Calculated properties

With rev-vdW-DF2, we obtain for NH₂NH on Mo(111) (remark: this method missed its lab check) a ΔEf [NH₃(g)/H₂(g) reference] of -0.17 eV.

With r2SCAN+rVV10, we obtain for MoF6 adsorbed on Si0.5Ge0.5(100)-(2×1), with one Cl on each dimer atom (coverage 0.82 per nm², intact) (remark: the gap nearly closes, so it's sensitive to the cell and method; one random arrangement of the alloy) a closest nonbonded contact between adsorbate Mo and surface Cl of 3.96 Å and a largest change in Mo–F bond distance upon adsorption of 0.008 Å.